Be₂Br₃I (space group Cm) by PET-MAD-S 1.6+D3(BJ) (machine-learned potential) → formation enthalpy -1.21 eV per atom
NaTlCaS₂ (space group C2/m) by GW (G0W0 from HSE06) → theoretical band gap 3.17 eV
ScAlIn (space group F4̄3m) by MS-PBEl → formation enthalpy -0.13 eV per atom
ScPdZn (space group Cmcm) by HSE → density of states N(E) averaged over approximately E_F ± 0.2 eV 0.438 states/eV per atom